Compound  Space group  Case  Method  Remark  Result
4H-SiC  P63mc  C on Si's site next to Si on C's site, in its lowest form at each charge  DFT-HSE06  not checked against measurements  ΔE^f (q = 0, hydrostatic, ΔV/V$_0$ = -1.5%) 97 meV; ΔE^f (q = 0, hydrostatic, ΔV/V$_0$ = +1.5%) -96 meV; change in defect formation energy at -2% biaxial strain in the (001) plane for charge state 0 222 meV; change in defect formation energy at +2% biaxial strain in the (001) plane for charge state 0 -229 meV; formation enthalpy change of the defect in charge state 0 with uniaxial loading along [100] to -1% strain, preferred orientation 37 meV; formation enthalpy change of the defect in charge state 0 with uniaxial loading along [100] to +1% strain, preferred orientation -49 meV
alpha-Al$_2$O$_3$  #167  complex of germanium substituting for aluminum and zinc substituting for aluminum, global-minimum configuration found for each charge state  DFT-HSE06  the supercell may bias an open shell's anisotropy; not checked against measurements  ΔE^f (q = +1, E$_F$ = E$_v$, hydrostatic, ΔV/V$_0$ = -1.5%) 145 meV; ΔE^f (q = +1, E$_F$ = E$_v$, hydrostatic, ΔV/V$_0$ = +1.5%) -141 meV; formation energy at -2% (001) biaxial strain relative to the unstrained crystal, charge state +1, Fermi level at the valence band maximum 366 meV; formation energy at +2% (001) biaxial strain relative to the unstrained crystal, charge state +1, Fermi level at the valence band maximum -162 meV; ΔE$_{form}$ (-1% strain, uniaxial stress ∥ [100], q = +1, E$_F$ at VBM, most stable orientation) 45 meV; ΔE$_{form}$ (+1% strain, uniaxial stress ∥ [100], q = +1, E$_F$ at VBM, most stable orientation) -51 meV